First-principles data

HfMoC2 (No. 160), neutral C monovacancy | DFT-r2SCAN | net magnetic moment of the vacancy supercell relative to the pristine supercell 1.91 Bohr magnetons
osarsite (OsAsS) (P21/c), neutral S vacancy | r²SCAN+rVV10 | net magnetic moment of the vacancy supercell relative to the pristine supercell 0.00 Bohr magnetons
SbTe2 (P-3m1), neutral Sb vacancy | r²SCAN+rVV10 | net magnetic moment of the vacancy supercell relative to the pristine supercell 0.00 Bohr magnetons
Ta5Si3N (No. 193), neutral N monovacancy | DFT-r2SCAN | net magnetic moment of the vacancy supercell relative to the pristine supercell 0.00 Bohr magnetons
IrS4 (No. 12), neutral Ir monovacancy | DFT-r2SCAN | net magnetic moment of the vacancy supercell relative to the pristine supercell 1 Bohr magnetons
BiScTe3 (No. 160), neutral Te monovacancy | r²SCAN+rVV10 | net magnetic moment of the vacancy supercell relative to the pristine supercell 0.00 Bohr magnetons
V5Al2C3 (No. 166), neutral C monovacancy | DFT-r2SCAN | net magnetic moment of the vacancy supercell relative to the pristine supercell 0.00 Bohr magnetons
CuPtAsS2 (No. 36), neutral S monovacancy | DFT-r2SCAN | net magnetic moment of the vacancy supercell relative to the pristine supercell 0.00 Bohr magnetons
ZrTiInN (No. 164), neutral N monovacancy | DFT-r2SCAN | net magnetic moment of the vacancy supercell relative to the pristine supercell 0.00 Bohr magnetons
CaRhBi2 (No. 63), neutral Bi monovacancy | r²SCAN+rVV10 | net magnetic moment of the vacancy supercell relative to the pristine supercell 0.00 Bohr magnetons
Ti5NbO12 (No. 12), neutral O monovacancy | DFT-r2SCAN | net magnetic moment of the vacancy supercell relative to the pristine supercell 3.16 Bohr magnetons
Ho5Tl4 (No. 193), neutral Tl monovacancy | DFT-r2SCAN (remark: 4f moments left out) | net magnetic moment of the vacancy supercell relative to the pristine supercell -0.23 Bohr magnetons